compound & space group & case & theory & result \\
\hline
LaNiSnSi & Cmcm, No. 63 & - & r2SCAN & atomic volume 20.8 Å³/atom \\
Bi2STeCl2 & P3m1 & I substituting for Cl (site 1 of 2), 1 in 8 & B3LYP & calculated largest energy gap near the Fermi level 1.774 eV; calculated energy gap between occupied and unoccupied states 1.774 eV \\
Ta5Mo4Ni & P4/mmm, No. 123 & (110) surface, 6.8-Å-thick slab & SevenNet-0 (machine-learned potential) & surface energy γ 2.56 J/m^2 \\
Sc2PdCuAl4 & Amm2, No. 38 & Zr substitutional on Sc (next to 10 Al and 3 Cu), 1/8 substitution & HSEsol & D(E) averaged from about 0.4 eV below to about 0.4 eV above E_F 0.253 states/eV per atom \\
IrSn2 & Fm-3m & - & r2SCAN & D(E) averaged from about 0.4 eV below to about 0.4 eV above E_F 0.415 states/eV per atom \\
PbSnSTe & Cm & (010) surface, 8.6 Å film & r2SCAN & ionization potential (IP) 4.67 eV \\
WAlO4 & C2/m, No. 12 & P substitutional on O (site 1 of 3), 12.5% P doping & HSE06 & calculated energy gap between occupied and unoccupied states 0.862 eV; M_tot per cell 1 μB; maximum local spin moment 0.196 μB \\
Ca2Pd3Zn & R-3m, No. 166 & - & BLYP & D(E) averaged from about 0.4 eV below to about 0.4 eV above E_F 0.347 states/eV per atom \\